| crystal | space group | case | theory | remark | result |
|---|---|---|---|---|---|
| a-InGaZnO (In:Ga:Zn = 2:1:3) | - | Zn atom (bonded to 3 O; to 4 O without the defect; 2.70 Å from the defect) at interstitial H (charge -1; as a hydroxyl; nearest metals Zn at 2.5 Å, Ga at 2.7 Å, Zn at 2.7 Å, In at 2.9 Å and In at 2.9 Å) | r2SCAN | not checked against measurements; a learned potential made the glass; it may ionize in a larger cell; metals trap two of the electrons, and in HSE06 such forms are almost never as stable as charge +1; includes a lasting rearrangement of the glass; without the cell's charged background, about 0.2 eV higher per unit of positive charge; with the core hole its sign may differ | Zn 1s binding energy shift without final-state effects, relative to the Zn average in the defect-free film 0.68 eV; initial-state ΔBE(Zn 1s) vs. the same atom without the defect 0.37 eV |
| adsorbate-free InSb(110) | - | neutral As atom on Sb's site, lateral cell area of 1.80 nm² | r2SCAN+rVV10 | this method missed its lab check | ΔE$_{seg}$ from layer 6 to the surface layer, negative when the atom prefers the surface layer 0.11 eV; 6th-to-2nd-layer segregation energy, negative when segregation is favoured -0.03 eV; segregation energy from the sixth atomic layer to the third atomic layer, negative if favourable 0.05 eV; ΔE$_{seg}$ (L6 → L4), <0 favourable 0.00 eV |
| the third transition state in the aqueous cleavage of the Si-B bond of SiF3-BH3⁻ (a cluster model of boron-doped silicon) by F⁻ | - | 3 further explicit waters, etchant at 1 mol/L, associative path; at this point: Si-F forms and Si-B breaks | B3LYP-D4/C-PCM | continuum solvation is poor at so high a charge | d(Si–B) for the bond to the leaving group 2.604 Å; magnitude of the imaginary frequency ν‡ 105 cm^-1; length of the partially formed Si-F bond 2.866 Å; angle between the incoming and leaving groups at the reaction center 79 ° |
| aqueous cleavage of the Si-Si bond of SiH$_{3}$-SiH$_{3}$ (a cluster model of silicon) by water | - | extra explicit H2O: 6, medium: pure water, mechanism: associative | r2SCAN-D4/SMD//B3LYP-D4 | this method missed its lab check; the change with temperature is unreliable | log10 of the per-bond transition state theory rate in s⁻¹ at 80 °C in pure H2O -5.3; log10 of the per-bond transition state theory rate in s⁻¹ at 160 °C in pure H2O -3.4 |
| amorphous oxide of Ga and Zn in the atomic ratio 1:5 | - | Ga atom (neighbours O at 1.81, 1.86, 1.91, 2.07 and 2.15 Å; nearest metal Ga at 2.79 Å; 2.67 Å from the defect) at interstitial H (charge +1; as a hydroxyl; nearest metals Zn at 2.5 Å, Zn at 2.5 Å, Ga at 2.7 Å, Zn at 2.9 Å and Zn at 3.3 Å) | r2SCAN | such values missed their lab check; a learned potential made the glass | ⁷¹Ga QCC (C_Q) 23.3 MHz; asymmetry parameter of the nuclear quadrupole interaction 0.30 |
| 4H-SiC(000-1), with one H on each top C atom, after replacing 12.2 H per nm² by F | - | removal of one surface atom as CF4(g), 0.98 nm² cell | HSE06//r2SCAN+rVV10 | not checked against measurements; a rebuilt layer, which a real surface needn't reach; an upper bound; on the hexagonally stacked one of this polytype's two terraces | removal energy at the easiest site found, with any ligands taken from the surface 13.20 eV |
| aqueous cleavage of the Si-H bond of SiH-H on an edge of a ten-atom cage cut from silicon and capped with H, as on a (100) face (a cluster model of silicon) by water (helped by H3PO4) | - | microsolvated by 3 additional H2O, c(etchant) = 1 mol/L, direct path without an adduct | ωB97M-V/SMD//B3LYP-D4 | this method missed its lab check; the change with temperature is unreliable | free energy of activation ΔG$_{act}$ (80 °C, max. rise from reactants or any prior minimum) 152.7 kJ/mol; log10(k$_{Eyring}$/s⁻¹) per bond at 80 °C with 1 mol/L etchant -9.7; free energy of activation ΔG$_{act}$ (160 °C, max. rise from reactants or any prior minimum) 169.4 kJ/mol; log10(k$_{Eyring}$/s⁻¹) per bond at 160 °C with 1 mol/L etchant -7.5 |
| elementary reaction AlCpCl2* → AlCl2* + (Cp)* at the Al/Rh-terminated (110) face of RhAl | - | - | harmonic transition-state theory on optB88-vdW//rev-vdW-DF2 | the same calculation in rev-vdW-DF2 missed its lab check on barriers; an adsorbate's ring lies on the surface, and has nearly left its metal | log10(k$_{f}$/s⁻¹) at 200 °C 10.8; log10(k$_{f}$/s⁻¹) at 300 °C 11.2; log10(k$_{f}$/s⁻¹) at 400 °C 11.5 |
| monoclinic HfO$_{2}$ | P2$_{1}$/c | Y–Y defect pair (Y$_{Hf}$–Y$_{Hf}$), charge -1, spin 1/2, about C1 symmetry, nucleus: Hf with 7 O at 2.04 to 2.26 Å, 3.89 Å from the atom with the most spin | DD-PBE0 on HSE06 geometries | a lower, rearranged state exists | net unpaired spin inside the atomic Voronoi polyhedron -0.001 electrons |
| amorphous In-Ga-Zn oxide (In:Ga:Zn = 2:1:2) | - | O atom (bonded to 3 In at 2.04 to 2.14 Å), defect-free, quenched sample 5 | LAK on r2SCAN geometries | such values missed their lab check; a learned potential made the glass | C_Q(¹⁷O) 2.05 MHz |
| C | Fd-3m | Y on C's site, charge 0, spin 1/2, about Cs symmetry, nucleus: C with 4 C at 1.51 to 1.56 Å, 2.2 Å from the atom with the most spin, mean of 2 alike | HSE06 | - | smallest-magnitude principal component of the carbon-13 HFC tensor 23.3 MHz; ¹³C hyperfine principal value A$_{2}$ (intermediate in magnitude) 23.6 MHz; largest-magnitude principal value of the ¹³C hyperfine tensor 31.4 MHz; core-polarization contribution to the ¹³C isotropic hyperfine coupling constant -1.99 MHz |
| tantalum nitride TaN | P-6m2 | Be diffusion by exchange with a vacancy, on the Ta sublattice, in a pair with one Ta vacancy | RPBE on r2SCAN geometries | not checked against measurements; a structure wasn't relaxed in its final electronic state; activation energies built on it missed their lab check | diffusion barrier along [001] 2.68 eV; upper-bound activation energy for migration in three dimensions 3.12 eV; E$_{saddle}$,max (solute hops) − E$_{min}$ (solute–vacancy pair) 2.68 eV |